Computed values

Task: estimate the r²SCAN result for MnAu12Zn3 [P-6m2].
Answer: avg. Bader charge (Mn) 1.09 e, avg. Bader charge (Au) -0.27 e and avg. Bader charge (Zn) 0.71 e

Q: What does r²SCAN give for Nb6FeIr [#200]?
A: The magnitude of ms(Fe) with SOC is 2.69 Bohr magnetons.

Task: estimate the HSE06 result for Y2TeO6 [#150].
Answer: theoretical bandgap energy 5.20 eV

Task: estimate the r2SCAN+rVV10 result for Nd5Sb3 [#193].
Answer: λ_dip (reflectance) 520 nm and minimum reflectance of the dip 34 %